Calculated properties

Cu₂Zn₈S₉ [No. 156], element: Cu, temperature: 600, vacancies: 0 by PET-MAD, by classical dynamics -> base-10 logarithm of the tracer self-diffusion coefficient of copper (or an upper bound on it) in the perfect lattice at 600 K, from molecular dynamics with a universal machine-learning potential -5.92 cm²/s, base-10 logarithm of the copper ionic conductivity (or its upper limit) in the pristine crystal at 600 K from molecular dynamics with a universal interatomic potential -1.28 S/cm, Cu diffusion activation energy Ea (defect-free crystal, universal MLIP MD) 0.31 eV